Calculated properties

* reaction HfHCp(NH)Cl* → HfHCp(NH)* + Cl* on Hf/N-terminated HfN(100): r2SCAN+rVV10//rev-vdW-DF2 (remark: this method puts whole depositions too far uphill) energy of reaction with all species adsorbed separately -0.04 eV
* interstitial H in amorphous Sn-Zn oxide (Sn:Zn = 1:1), 155-atom sample no. 4: DD-PBE0 + transition-state theory with r2SCAN prefactors (remark: a learned potential made the glass; the activation energy is too high, to judge by measurements on In-Ga-Zn oxides) activation energy of the defect's diffusivity at charge +1, 100 to 400 °C 1.19 eV, log10 of the diffusion prefactor in cm²/s (charge +1, 100 to 400 °C) -1.9
* rutile GeO2:Cl (P42/mnm) with Cl_O on 1.04% of O sites, 7.5×10²⁰ cm⁻³, neutral dopants on a regular lattice, r2SCAN cell of the dopant-free crystal: r²SCAN (remark: the same calculation in HSE06 missed its lab check) [m_opt(SOC) − m_opt(no SOC)]/m_opt(no SOC) for the rigid-band pristine host with the same number of electrons 0.0 %
* 4H-SiC [P63mc], Al on C's site, on the hexagonal site of C, net spin 1 μB at charge 0 and 0 μB at charge -1, in a metastable form at charge -1: r2SCAN + one-dimensional multiphonon theory with HSE06 coupling (remark: the same atoms are lower as another defect; other routes probably dominate; such values missed their lab check badly, and real capture can be far faster) electron trapping cross-section at 300 K, direct multiphonon mechanism, trap charge 0 before capture 5.9e-19 cm²
* SiO2/Si0.75Ge0.25(001) strained to Si, Si atom (bonded to 4 O at 1.61 to 1.63 Å; 5.2 Å from the defect's centre; 1.4 Å into the amorphous SiO2 from the interface) at interstitial H (charge 0; spin moment 1 μB; 0.9 Å into the amorphous SiO2 from the interface) in a stack: PBEsol ΔSCF on HSE06 geometries (remark: atoms' shifts narrowly missed their lab check; one small model of the interface; the alloy is an ordered stand-in; the mean of any spin-split line; the frozen core made Si's shifts 12% too large in test molecules) defect-induced shift in the Si 2p binding energy of the same atom -0.04 eV
* cubic NTi (243) [Fm-3m], bulk-terminated steps on Ti-terminated (111) terraces, most stable edge termination in PBEsol at chemical potentials midway between the elemental limits, lowest-coordinated atom Ti (CN = 3), N excess of 1 per step period versus bulk plus terraces: RPBE on rescaled PBEsol geometries (remark: not checked against measurements) γ_surf (chemical potentials midway between the pure elements' limits) 2.71 J m⁻²
* H/Ru(0001) (1 ML, fcc hollow), surface Ru atom (bonded to 2 H and 9 Ru, and to O of the adsorbate; level with the adsorbate-free surface's top heavy atom) beside intact adsorbed SO2, surface coverage 0.99 nm⁻²: r2SCAN ΔSCF on r2SCAN+rVV10 geometries (remark: a bond of the surface opens) BE(Ru 3d5/2) relative to the Fermi edge with single-line experimental calibration 279.98 eV, Ru 3d5/2 relative binding energy (substrate line set to zero) -0.02 eV, ΔBE_initial(Ru 3d5/2) vs. substrate peak 0.04 eV, final-state contribution to the Ru 3d5/2 core-level shift relative to the substrate peak -0.06 eV
* adsorbate-free Ge(100) with tilted dimers in a p(2×2) arrangement, band of the rock of CH3 bonded to N (the 2nd highest in wavenumber of 4 such; one mode per cell) at the reacting site after the step SiMe3(NMe2) → SiMe3* + NMe2*, lateral cell size 1.3 nm²: GGA-PBEsol (remark: not checked against measurements; the product may have lower forms) out-of-plane IR intensity per cell 3.1 km/mol
* monoclinic HfO2, vanadium-on-hafnium substitution, charge -1, spin 1, about C1 symmetry, nucleus: O with 3 Hf at 2.12 to 2.21 Å and 1 V at 2.18 Å, 2.18 Å from the atom with the most spin: r2SCAN on HSE06 geometries (remark: in a test radical the isotropic part was over 25% off the all-electron value) ¹⁷O hyperfine coupling (A_xx + A_yy + A_zz)/3 0.78 MHz, ¹⁷O anisotropic HFCC A_aniso (A∥ = A_iso + 2A_aniso) 1.05 MHz
* (0001) surface of β-Si3N4 bearing 6.0 NH2 and 6.0 NH per square nanometer, band of the twist of NH2 bonded to Hf and Si (mixed with the rock of NH2 bonded to Hf and Si; one mode per cell) at the reacting site before the step N-Hf(NH2)(NEtMe)2* + NH3 → N-Hf(NH2)2(NEtMe)* + HNEtMe (earlier: Hf(NEtMe)4 binds at N-H and loses NEtMe as HNEtMe, then NH3 replaces the grafted group's NEtMe with NH2, releasing HNEtMe), lateral cell size 1.5 nm²: r2SCAN+rVV10 (remark: not checked against measurements) out-of-plane IR intensity per cell 0.1 km/mol
* hexagonal CdSe, point defect Er_{Cd}: r2SCAN+rVV10 with HSE06 band edges + a hydrogenic model with r2SCAN's band mass (remark: spin-orbit coupling matters here, and is left out; this method missed its lab check; 4f levels left out) (1+/0) defect level above the top of the valence band 1.57 eV, (1+/0) defect level below the bottom of the conduction band 0.02 eV
* GaN, Mn_{Ga}–N_{i} center, charge 0, spin 5/2, about C1 symmetry, nucleus: Ga with 4 N at 1.93 to 1.96 Å, 3.1 Å from the atom with the most spin: HSE (remark: a state with opposed spins is lower; not HSE06's ground state; the isotropic part lacks core polarization) ⁶⁹Ga principal hyperfine coupling constant (smallest in magnitude) 8.84 MHz, ⁶⁹Ga principal hyperfine coupling constant (second largest in magnitude) 9.24 MHz, largest-magnitude principal value of the ⁶⁹Ga hyperfine tensor 11.4 MHz
* Mg substituting for one Ni atom in the outermost layer of the ferromagnetic Ni(100) surface: rev-vdW-DF2 (remark: this method missed its lab check on pure metals) substitution energy of Mg for Ni relative to solid Mg and ferromagnetic bulk Ni -1.29 eV, energy of the impurity at this site relative to the same kind of site 5.2 Å deep (negative means more stable here) -1.11 eV
* one adsorbed Al atom at a B-type step (triangular microfacet) of Al(111) with an alternating Al–Co step edge: transition-state theory on r2SCAN+rVV10 with PBEsol's prefactor (remark: this method missed its lab check on barriers; the adatom is metastable, as it's lower once it enters or rearranges the surface; the slab's magnetism may be an artefact; the clean slab's structure differs between functionals; the added element's arrangement is assumed; the prefactor is assumed, and may be tenfold off) hop frequency per pathway on the terrace at 25 °C 9.9e+09 s⁻¹, hop frequency per pathway on the terrace at 100 °C 3.5e+10 s⁻¹, hop frequency per pathway on the terrace at 250 °C 1.5e+11 s⁻¹
* reaction Rh(Me-amd)(CO)2* → Rh(CO)2* + Me-amd* on Rh(111) precovered with 5.1 C2H5 per nm², 1.57 nm² cell, Me-amd: N,N'-dimethylacetamidinate: RPBE//rev-vdW-DF2 (remark: a ligand is bound by another atom than usual; no saddle, and the path may rise further; the reactant is unbound in this method, so this means little) E_a along the proposed path (from the adsorbed reactant) 2.04 eV
* Gd,Si-codoped polar orthorhombic (Pca2_1) HfO2 with Gd on 12.5% and Si on 6.25% of the cation sites and compensating vacancies on 3.12% of the O sites, zero stress, one Hf26Gd4Si2O62 SQS supercell, coherent switching, oxygen moving across the cation planes, Pbcm pathway: DFT-LDA (remark: not checked against measurements; the polar phase is strongly distorted) energy barrier for polarization reversal 173.3 meV per formula unit, end-point energy difference of the switching path (final minus initial) at fixed dopant arrangement 30.7 meV per formula unit, spontaneous polarisation along c, taken as half the switched charge 74.3 μC cm⁻²
* hexagonal La2O3 [P-3m1], Zn on La's site, charge -2, spin 1/2, about Cs symmetry, nucleus: La with 7 O at 2.38 to 2.74 Å, 5.51 Å from the atom with the most spin, mean of 2 alike: HSE (remark: this charge is never the stable one; the isotropic part lacks core polarization) smallest-magnitude principal value of the HFC tensor A(¹³⁹La) 23.0 MHz, ¹³⁹La A-tensor principal component (intermediate in magnitude) 23.6 MHz, eigenvalue of the ¹³⁹La hyperfine interaction tensor with the largest absolute value 26.6 MHz
* α-cristobalite SiO2(101) surface with 4.9 single silanol groups per nm², band of the bend of CH bonded to two C and Ir (the highest in wavenumber of 5 such; 3 modes per cell) at the reacting site after the step O-H* + Ir(MeCp)(chd) → O-Ir(chd)* + MeCpH (chd = 1,3-cyclohexadiene), lateral cell size 1.6 nm²: GGA-PBEsol (remark: not checked against measurements; the product may have lower forms; rough, from few k-points) total in-plane IR intensity per cell (both components added) 9.0 km/mol
* Zn2SnO4 (P4122) with Ge on 6.25% of the Zn sites (1.5×10²¹ cm⁻³), periodic array of neutral dopants, site beside 4 O, at the undoped r2SCAN lattice, site symmetry 2, no spin-orbit coupling: LAK on r2SCAN geometries (remark: not checked against measurements; another form is close in energy, and other methods may prefer it) calculated Ge s gap-level centroid, E − E_VBM 1.89 eV, calculated Ge-s impurity band bottom relative to E_V 1.78 eV, calculated E_top − E_VBM of the Ge s in-gap band 1.94 eV, filling of the Ge s level in the gap 100 %, germanium share of the germanium s level in the band gap 29 %
* oxidative addition reaction MoCl4 + H2S → MoH(SH)Cl4 in the gas phase: PW6B95-D3(BJ)//ωB97X-D3(BJ) (remark: the same calculation in ωB97M-V missed its lab check on transition metals' reaction enthalpies; a species has a lower, rearranged form; the bond is only partly broken in the product) ΔH_rxn at 298 K 105.6 kJ mol⁻¹
* amorphous In-Ga-Zn oxide (In:Ga:Zn = 3:1:1), O atom (bonded to 2 In, 1 Ga and 1 Zn; 3.40 Å from the defect) at an O vacancy (charge 0; the missing O was bonded to 2 In and 2 Zn; nearest metals Zn at 1.4 Å, Zn at 1.5 Å, In at 2.4 Å, In at 2.6 Å and Zn at 3.6 Å): HSE06 on r2SCAN geometries (remark: such values missed their lab check; a learned potential made the glass) C_Q(¹⁷O) 3.26 MHz
* β-Ga2O3 [C2/m], N_{O}–Zn_{Ga} center, charge +2, spin 1, on the Ga site with 4 O at a mean 1.84 Å and the O site with 3 Ga at a mean 1.91 Å, about C1 symmetry, nucleus: N with 1 O at 1.27 Å and 1 Zn at 2.20 Å, part of the defect and with the most spin: HSE (remark: the ground state is unsure) ¹⁴N isotropic hyperfine coupling constant 23.3 MHz, dipolar hyperfine coupling T of ¹⁴N (A∥ = A_iso + 2T) -19.1 MHz, ¹⁴N NQCC 2.00 MHz, quadrupolar asymmetry parameter η_Q 0.79, net unpaired spin inside the atomic Voronoi polyhedron 1.324 electrons, PAW-sphere s spin population of the atom 0.033 electrons
* an O vacancy with added H near the interface of Al-doped HfO2/SiO2 on Si(001), 0.5 Å into the amorphous SiO2 from interface 2, the first interface of SiO2 with HfO2: TASK (remark: one site in one model; one charge is only metastable; the passivant doesn't stay bonded at the defect; the same calculation in HSE06 missed its lab check) 0/-1 trap level above the silicon valence band edge -0.92 eV
* initially bare Ir(111), after adsorbing 15.7 O per nm², reaction 1/2 O2(g) → O(surface), 0.76 nm² cell: RPBE//r2SCAN+rVV10 (remark: r2SCAN+rVV10 missed its lab check; a rebuilt layer, which a real surface needn't reach) integral reaction energy at this coverage, averaged from zero coverage -0.77 eV, average reaction energy from 11.8 per nm² to this coverage -0.23 eV
* an adatom of K on free-standing monolayer GaSe: HSE (remark: such sites, shapes and spins missed their lab check) Δz of K above the outermost atomic plane (q = -1) 2.38 angstrom, Bader (QTAIM) charge of the K atom, q = -1 0.86 e
* cubic Al3GaP4 [P-43m], point defect Hf_{Al}, atomically ordered alloy: HSE (remark: a further charge may be stable; this method missed its lab check) upper limit of the stable charge-state range 1 e, lowest stable charge state 0.00 e
* polar orthorhombic (Pca21) HfO2 with La on 6.25% of the cation sites and compensating vacancies on 1.56% of the O sites, clamped to the polar phase's (111) plane at +3% biaxial strain, in its own lowest orientation, one quasi-random Hf30La2O63 cell: r2SCAN+rVV10 (remark: not checked against measurements) short lattice constant of the pseudocubic cell 5.114 angstrom, intermediate pseudo-cubic cell parameter 5.134 angstrom, maximum pseudocubic lattice parameter 5.334 angstrom
* AlN, S_{N}–Sc_{Al} center, charge 0, spin 1/2, about Cs symmetry, nucleus: Al with 3 N at 1.85 to 1.87 Å and 1 S at 2.19 Å, 3.8 Å from the atom with the most spin: r2SCAN on HSE06 geometries ²⁷Al quadrupolar coupling constant 8.99 MHz, net unpaired spin inside the atomic Voronoi polyhedron 0.027 electrons
* amorphous GaZnO_x (Ga/Zn = 1/2), O atom (bonded to 4 Zn; 3.76 Å from the defect) at an O vacancy holding one H (charge +1; as H on metal; the missing O was bonded to 1 Ga and 2 Zn; nearest metals Ga at 1.8 Å, Zn at 1.9 Å, Zn at 2.4 Å, Zn at 3.3 Å and Zn at 3.4 Å): HSE06 on r2SCAN geometries (remark: such values missed their lab check; a learned potential made the glass) C_Q(¹⁷O) 4.34 MHz
* amorphous indium gallium zinc oxide with an atomic ratio of In:Ga:Zn = 1:4:1, O atom (bonded to 3 Ga; 2.90 Å from the defect) at an O vacancy holding one H (charge +1; as H on metal; the missing O was bonded to 1 In, 1 Ga and 1 Zn; nearest metals Ga at 2.1 Å, Zn at 2.1 Å, In at 2.7 Å, Ga at 2.7 Å and Zn at 3.1 Å): LAK on r2SCAN geometries (remark: such values missed their lab check; a learned potential made the glass; the sign means little, as η is near 1) C_Q(¹⁷O) 3.81 MHz
* Si, Pt_{Si}–Se_{Si} center, charge +1, spin 1/2, about C1 symmetry, nucleus: Si with 4 Si at 2.35 to 2.36 Å, 3.87 Å from the atom with the most spin: DD-PBE0 on HSE06 geometries (remark: sensitive to the k-mesh) net unpaired spin inside the atomic Voronoi polyhedron 0.045 electrons
* amorphous GaZnO_x (Ga/Zn = 5/1), Ga atom (bonded to 4 O; 3.98 Å from the defect) at interstitial H (charge -1; as a hydroxyl; nearest metals Ga at 2.3 Å, Ga at 2.5 Å, Ga at 2.6 Å, Zn at 2.7 Å and Ga at 2.9 Å): LAK on r2SCAN geometries (remark: such values missed their lab check; a learned potential made the glass; metals trap two of the electrons; the sign means little, as η is near 1) ⁷¹Ga quadrupolar coupling constant C_Q 14.0 MHz